According to RPBE + a Boltzmann size-effect model, 4H hexagonal Ag (orientation-averaged, single crystal, diffuse surface scattering (p = 0)) (remark: not checked against measurements) has a square-wire resistivity at 295 K (5 nm wide) of 19.6 μΩ cm, a square-wire resistivity at 295 K (10 nm wide) of 11.1 μΩ cm, a square-wire resistivity at 295 K (20 nm wide) of 6.70 μΩ cm and a square-wire resistivity at 295 K (50 nm wide) of 4.02 μΩ cm. According to r2SCAN + a Boltzmann size-effect model, epsilon-Ti₂N ((001) single crystal, transport along [100], fully diffuse surface scattering (p = 0)) (remark: not checked against measurements; its bulk resistivity comes from a calculation that missed its lab check) has a square-wire resistivity at 295 K (5 nm wide) of 79.1 μΩ cm, a square-wire resistivity at 295 K (10 nm wide) of 57.6 μΩ cm and a square-wire resistivity at 295 K (20 nm wide) of 47.0 μΩ cm. At the r2SCAN+SOC + a Boltzmann size-effect model level, TiPt₈ (I4/mmm, #139) (orientation-averaged, single crystal, diffuse surface scattering (p = 0)) (remark: not checked against measurements; its bulk resistivity comes from a calculation that missed its lab check) shows a square-wire resistivity at 295 K (5 nm wide) of 36.9 μΩ cm, a square-wire resistivity at 295 K (10 nm wide) of 27.5 μΩ cm, a square-wire resistivity at 295 K (20 nm wide) of 22.8 μΩ cm and a square-wire resistivity at 295 K (50 nm wide) of 20.2 μΩ cm. According to r2SCAN + a Boltzmann size-effect model, Ta₂Be (I4/mcm, #140) ((101) single crystal, in-plane transport perpendicular to [11-1], fully diffuse surface scattering (p = 0)) (remark: not checked against measurements; its bulk resistivity comes from a calculation that missed its lab check) has a square-wire resistivity at 295 K (5 nm wide) of 62.2 μΩ cm, a square-wire resistivity at 295 K (10 nm wide) of 47.5 μΩ cm and a square-wire resistivity at 295 K (20 nm wide) of 40.5 μΩ cm. At the PBEsol + a Boltzmann size-effect model level, D022 Al3Hf (I4/mmm) (averaged over orientations, single crystal with fully diffuse surfaces, D022 structure) (remark: not checked against measurements; its bulk resistivity comes from a calculation that missed its lab check) shows a square-wire resistivity at 295 K (5 nm wide) of 38.9 μΩ cm, a square-wire resistivity at 295 K (10 nm wide) of 24.2 μΩ cm, a square-wire resistivity at 295 K (20 nm wide) of 16.8 μΩ cm and a square-wire resistivity at 295 K (50 nm wide) of 12.4 μΩ cm. At the r2SCAN + a Boltzmann size-effect model level, L12 MgAg₃ (Pm-3m, #221) ((001) single crystal, transport along [100], fully diffuse surface scattering (p = 0)) (remark: not checked against measurements; its bulk resistivity comes from a calculation that missed its lab check) shows a square-wire resistivity at 295 K (5 nm wide) of 19.8 μΩ cm, a square-wire resistivity at 295 K (10 nm wide) of 11.3 μΩ cm and a square-wire resistivity at 295 K (20 nm wide) of 7.03 μΩ cm. According to r2SCAN+SOC + a Boltzmann size-effect model, MgIn3 (Pm-3m) (averaged over orientations, single crystal with fully diffuse surfaces) (remark: not checked against measurements; its bulk resistivity comes from a calculation that missed its lab check) has a square-wire resistivity at 295 K (5 nm wide) of 27.5 μΩ cm, a square-wire resistivity at 295 K (10 nm wide) of 17.8 μΩ cm, a square-wire resistivity at 295 K (20 nm wide) of 12.8 μΩ cm and a square-wire resistivity at 295 K (50 nm wide) of 9.96 μΩ cm. At the r2SCAN + a Boltzmann size-effect model level, breithauptite (NiSb) (P63/mmc) ((10-10) top surface, current in that plane and perpendicular to [-12-10], single crystal with fully diffuse surfaces) (remark: not checked against measurements; its bulk resistivity comes from a calculation that missed its lab check) shows a square-wire resistivity at 295 K (5 nm wide) of 34.6 μΩ cm, a square-wire resistivity at 295 K (10 nm wide) of 22.3 μΩ cm and a square-wire resistivity at 295 K (20 nm wide) of 15.6 μΩ cm. At the RPBE + a Boltzmann size-effect model level, Hf2PbC (P63/mmc) (averaged over orientations, single crystal with fully diffuse surfaces) (remark: not checked against measurements; its bulk resistivity comes from a calculation that missed its lab check) shows a square-wire resistivity at 295 K (5 nm wide) of 77.9 μΩ cm, a square-wire resistivity at 295 K (10 nm wide) of 52.6 μΩ cm, a square-wire resistivity at 295 K (20 nm wide) of 39.9 μΩ cm and a square-wire resistivity at 295 K (50 nm wide) of 32.7 μΩ cm. According to r2SCAN + a Boltzmann size-effect model, PtCd (P4/mmm, #123) ((101) single crystal, in-plane transport perpendicular to [010], fully diffuse surface scattering (p = 0)) (remark: not checked against measurements; its bulk resistivity comes from a calculation that missed its lab check) has a square-wire resistivity at 295 K (5 nm wide) of 25.3 μΩ cm, a square-wire resistivity at 295 K (10 nm wide) of 14.2 μΩ cm and a square-wire resistivity at 295 K (20 nm wide) of 8.65 μΩ cm. At the PBEsol + a Boltzmann size-effect model level, D022 Al₃Ti (I4/mmm, #139) (tetragonal D0_22 ordering, Fuchs–Sondheimer p = 0, no grain-boundary scattering, averaged over orientations) (remark: not checked against measurements; its bulk resistivity comes from a calculation that missed its lab check) shows a square-wire resistivity at 295 K (5 nm wide) of 37.3 μΩ cm, a square-wire resistivity at 295 K (10 nm wide) of 23.5 μΩ cm, a square-wire resistivity at 295 K (20 nm wide) of 16.4 μΩ cm and a square-wire resistivity at 295 K (50 nm wide) of 12.2 μΩ cm. According to PBEsol + a Boltzmann size-effect model, Pd₂Be (I4/mmm, #139) (orientation-averaged, single crystal, diffuse surface scattering (p = 0)) (remark: not checked against measurements; its bulk resistivity comes from a calculation that missed its lab check) has a square-wire resistivity at 295 K (5 nm wide) of 21.0 μΩ cm, a square-wire resistivity at 295 K (10 nm wide) of 12.5 μΩ cm, a square-wire resistivity at 295 K (20 nm wide) of 8.14 μΩ cm and a square-wire resistivity at 295 K (50 nm wide) of 5.43 μΩ cm. At the r2SCAN + a Boltzmann size-effect model level, bcc Mg ((001) single crystal, transport along [100], fully diffuse surface scattering (p = 0)) (remark: not checked against measurements; the phonons aren't converged; the lattice has imaginary phonons at 295 K in one or more functionals) shows a square-wire resistivity at 295 K (5 nm wide) of 21.6 μΩ cm, a square-wire resistivity at 295 K (10 nm wide) of 14.4 μΩ cm and a square-wire resistivity at 295 K (20 nm wide) of 10.4 μΩ cm. At the RPBE + a Boltzmann size-effect model level, Mo₂CoB₂ (Immm, #71) (orientation-averaged, single crystal, diffuse surface scattering (p = 0)) (remark: not checked against measurements; its bulk resistivity comes from a calculation that missed its lab check) shows a square-wire resistivity at 295 K (5 nm wide) of 44.7 μΩ cm, a square-wire resistivity at 295 K (10 nm wide) of 33.0 μΩ cm, a square-wire resistivity at 295 K (20 nm wide) of 27.3 μΩ cm and a square-wire resistivity at 295 K (50 nm wide) of 24.1 μΩ cm. At the r2SCAN + a Boltzmann size-effect model level, ZrSi2-type LuGe₂ ((101) single crystal, transport along [10-1], fully diffuse surface scattering (p = 0)) (remark: not checked against measurements; its bulk resistivity comes from a calculation that missed its lab check) shows a square-wire resistivity at 295 K (5 nm wide) of 33.9 μΩ cm, a square-wire resistivity at 295 K (10 nm wide) of 26.6 μΩ cm and a square-wire resistivity at 295 K (20 nm wide) of 22.9 μΩ cm. At the RPBE + a Boltzmann size-effect model level, half-Heusler MgPtSb (orientation-averaged, single crystal, diffuse surface scattering (p = 0)) (remark: not checked against measurements; its bulk resistivity comes from a calculation that missed its lab check) shows a square-wire resistivity at 295 K (5 nm wide) of 39.5 μΩ cm, a square-wire resistivity at 295 K (10 nm wide) of 27.1 μΩ cm, a square-wire resistivity at 295 K (20 nm wide) of 20.8 μΩ cm and a square-wire resistivity at 295 K (50 nm wide) of 17.3 μΩ cm. At the r2SCAN + a Boltzmann size-effect model level, L12 TiRh₃ ((111) single crystal, in-plane transport perpendicular to [10-1], fully diffuse surface scattering (p = 0)) (remark: not checked against measurements; its bulk resistivity comes from a calculation that missed its lab check) shows a square-wire resistivity at 295 K (5 nm wide) of 26.5 μΩ cm, a square-wire resistivity at 295 K (10 nm wide) of 19.2 μΩ cm and a square-wire resistivity at 295 K (20 nm wide) of 15.4 μΩ cm. At the r2SCAN + a Boltzmann size-effect model level, fcc Li ((001) single crystal, transport along [110], fully diffuse surface scattering (p = 0)) (remark: not checked against measurements) shows a square-wire resistivity at 295 K (5 nm wide) of 26.5 μΩ cm, a square-wire resistivity at 295 K (10 nm wide) of 17.8 μΩ cm and a square-wire resistivity at 295 K (20 nm wide) of 13.3 μΩ cm. At the r2SCAN + a Boltzmann size-effect model level, δ-Ni₂Al₃ (P-3m1, #164) ((10-11) single crystal, transport along [-12-10], fully diffuse surface scattering (p = 0)) (remark: not checked against measurements; its bulk resistivity comes from a calculation that missed its lab check) shows a square-wire resistivity at 295 K (5 nm wide) of 26.1 μΩ cm, a square-wire resistivity at 295 K (10 nm wide) of 15.5 μΩ cm and a square-wire resistivity at 295 K (20 nm wide) of 9.91 μΩ cm. At the r2SCAN + a Boltzmann size-effect model level, half-Heusler MgNiBi (orientation-averaged, single crystal, diffuse surface scattering (p = 0)) (remark: not checked against measurements; its bulk resistivity comes from a calculation that missed its lab check) shows a square-wire resistivity at 295 K (5 nm wide) of 31.8 μΩ cm, a square-wire resistivity at 295 K (10 nm wide) of 20.7 μΩ cm, a square-wire resistivity at 295 K (20 nm wide) of 15.1 μΩ cm and a square-wire resistivity at 295 K (50 nm wide) of 11.9 μΩ cm. According to r2SCAN + a Boltzmann size-effect model, CaAg (Cmcm, #63) ((010) single crystal, transport along [100], fully diffuse surface scattering (p = 0)) (remark: not checked against measurements; its bulk resistivity comes from a calculation that missed its lab check) has a square-wire resistivity at 295 K (5 nm wide) of 38.0 μΩ cm, a square-wire resistivity at 295 K (10 nm wide) of 26.6 μΩ cm and a square-wire resistivity at 295 K (20 nm wide) of 20.7 μΩ cm. At the r2SCAN + a Boltzmann size-effect model level, Ru2Si (Pnma) ((110) top surface, current in that plane and perpendicular to [1-10], single crystal with fully diffuse surfaces) (remark: not checked against measurements; its bulk resistivity comes from a calculation that missed its lab check) shows a square-wire resistivity at 295 K (5 nm wide) of 76.6 μΩ cm, a square-wire resistivity at 295 K (10 nm wide) of 61.1 μΩ cm and a square-wire resistivity at 295 K (20 nm wide) of 53.5 μΩ cm. According to r2SCAN+SOC + a Boltzmann size-effect model, LuGa3 (Pm-3m) (averaged over orientations, single crystal with fully diffuse surfaces) (remark: not checked against measurements; its bulk resistivity comes from a calculation that missed its lab check) has a square-wire resistivity at 295 K (5 nm wide) of 31.1 μΩ cm, a square-wire resistivity at 295 K (10 nm wide) of 21.9 μΩ cm, a square-wire resistivity at 295 K (20 nm wide) of 17.2 μΩ cm and a square-wire resistivity at 295 K (50 nm wide) of 14.5 μΩ cm. At the r2SCAN + a Boltzmann size-effect model level, NaTl-type LiZn (Fd-3m, #227) ((001) single crystal, in-plane transport perpendicular to [110], fully diffuse surface scattering (p = 0)) (remark: not checked against measurements; its bulk resistivity comes from a calculation that missed its lab check) shows a square-wire resistivity at 295 K (5 nm wide) of 24.6 μΩ cm, a square-wire resistivity at 295 K (10 nm wide) of 15.7 μΩ cm and a square-wire resistivity at 295 K (20 nm wide) of 11.2 μΩ cm. According to r2SCAN + a Boltzmann size-effect model, L12 TiIr3 (Pm-3m) ((110) top surface, current along [001], single crystal with fully diffuse surfaces) (remark: not checked against measurements; its bulk resistivity comes from a calculation that missed its lab check) has a square-wire resistivity at 295 K (5 nm wide) of 30.6 μΩ cm, a square-wire resistivity at 295 K (10 nm wide) of 21.5 μΩ cm and a square-wire resistivity at 295 K (20 nm wide) of 16.9 μΩ cm. At the r2SCAN + a Boltzmann size-effect model level, CrB-type CaSi (Cmcm, #63) ((100) single crystal, transport along [001], fully diffuse surface scattering (p = 0)) (remark: not checked against measurements; its bulk resistivity comes from a calculation that missed its lab check) shows a square-wire resistivity at 295 K (5 nm wide) of 51.8 μΩ cm, a square-wire resistivity at 295 K (10 nm wide) of 38.0 μΩ cm and a square-wire resistivity at 295 K (20 nm wide) of 30.8 μΩ cm. According to r2SCAN + a Boltzmann size-effect model, Ni2B (I4/mcm) ((110) top surface, current in that plane and perpendicular to [1-11], single crystal with fully diffuse surfaces) (remark: not checked against measurements; its bulk resistivity comes from a calculation that missed its lab check) has a square-wire resistivity at 295 K (5 nm wide) of 19.8 μΩ cm, a square-wire resistivity at 295 K (10 nm wide) of 13.4 μΩ cm and a square-wire resistivity at 295 K (20 nm wide) of 10.1 μΩ cm. At the r2SCAN+SOC + a Boltzmann size-effect model level, Ca₂MgPt₂ (Immm, #71) (orientation-averaged, single crystal, diffuse surface scattering (p = 0)) (remark: not checked against measurements; its bulk resistivity comes from a calculation that missed its lab check) shows a square-wire resistivity at 295 K (5 nm wide) of 45.3 μΩ cm, a square-wire resistivity at 295 K (10 nm wide) of 28.7 μΩ cm, a square-wire resistivity at 295 K (20 nm wide) of 20.1 μΩ cm and a square-wire resistivity at 295 K (50 nm wide) of 15.1 μΩ cm. At the r2SCAN + a Boltzmann size-effect model level, beta1-Cu3Al (Fm-3m) ((001) top surface, current along [110], single crystal with fully diffuse surfaces) (remark: not checked against measurements; its bulk resistivity comes from a calculation that missed its lab check; the phonons aren't converged; the lattice has imaginary phonons at 295 K in one or more functionals) shows a square-wire resistivity at 295 K (5 nm wide) of 20.2 μΩ cm, a square-wire resistivity at 295 K (10 nm wide) of 12.0 μΩ cm and a square-wire resistivity at 295 K (20 nm wide) of 7.93 μΩ cm. At the r2SCAN + a Boltzmann size-effect model level, Ti5Si3 (P63/mcm) ((10-10) top surface, current along [0001], single crystal with fully diffuse surfaces) (remark: not checked against measurements; its bulk resistivity comes from a calculation that missed its lab check) shows a square-wire resistivity at 295 K (5 nm wide) of 43.0 μΩ cm, a square-wire resistivity at 295 K (10 nm wide) of 36.8 μΩ cm and a square-wire resistivity at 295 K (20 nm wide) of 33.5 μΩ cm. At the r2SCAN + a Boltzmann size-effect model level, D022 TaPd3 (I4/mmm) ((001) top surface, current in that plane and perpendicular to [100], single crystal with fully diffuse surfaces) (remark: not checked against measurements; its bulk resistivity comes from a calculation that missed its lab check) shows a square-wire resistivity at 295 K (5 nm wide) of 27.9 μΩ cm, a square-wire resistivity at 295 K (10 nm wide) of 19.1 μΩ cm and a square-wire resistivity at 295 K (20 nm wide) of 14.2 μΩ cm. According to r2SCAN + a Boltzmann size-effect model, L12 LaSn₃ (Pm-3m, #221) ((110) single crystal, in-plane transport perpendicular to [001], fully diffuse surface scattering (p = 0)) (remark: not checked against measurements; its bulk resistivity comes from a calculation that missed its lab check; the lattice has imaginary phonons at 295 K in one or more functionals) has a square-wire resistivity at 295 K (5 nm wide) of 44.4 μΩ cm, a square-wire resistivity at 295 K (10 nm wide) of 35.3 μΩ cm and a square-wire resistivity at 295 K (20 nm wide) of 30.9 μΩ cm.